First-principles data

Cu diffusion along the coincidence interface of Ru(0001) with N-terminated WC-type TaN(0001), 16:13 coincidence cell, rotation angle 13.9°, TaN strained by 2.2% and 2.2% / RPBE (remark: the same calculation in r2SCAN missed its lab check; an idealized interface; not relaxed in its magnetic state) / energy of the pair of substitutional Cu and a vacancy on Ru sites above the most stable state of Cu there 0.39 eV